Calculated properties

| formula | space group | system | theory | remark | substitution energy [eV] |
|---|---|---|---|---|---|
| titanium molybdenum carbide TiMoC | R3m | point defect S$_\text{C}$ (site 2 of 2), 1-in-8 replacement | DFT-r2SCAN | - | 0.64 |
| intermetallic PdNiAu$_{2}$Sn$_{4}$ | P2/m | point defect Al$_\text{Sn}$ (6-fold site), 1-in-16 replacement | AM05 | doubtful: it includes the strain energy of another functional's geometry | -0.22 |
| silver gallium selenide (AgGaSe$_{2}$) | P$\bar{4}$m2 | point defect Cd$_\text{Ga}$, 1-in-8 replacement | DFT (LDA) | doubtful: it includes the strain energy of another functional's geometry | 0.58 |
| Pb$_{3}$SnSSe$_{3}$ | Pmm2 | point defect P$_\text{Se}$ (site 2 of 3), 1-in-12 replacement | DFT-HSE06 | doubtful: it includes the strain energy of another functional's geometry | 1.78 |
| chalcopyrite silver gallium telluride | - | point defect Fe$_\text{Ag}$, 1-in-8 replacement | DFT-PBEsol | - | 1.20 |
| paratellurite (tellurium dioxide) | - | point defect Br$_\text{O}$, 1-in-16 replacement | DFT-PBEsol | - | 3.10 |
| intermetallic Ti$_{2}$Rh | I4/mmm | point defect Ta$_\text{Ti}$, 1-in-18 replacement | SevenNet-l3i5 (machine-learned potential) | - | 0.31 |
| wurtz-stannite MgCu$_{2}$SiS$_{4}$ | - | point defect Sb$_\text{Mg}$, 1-in-4 replacement | DFT-HSE06 | doubtful: it includes the strain energy of another functional's geometry | 4.48 |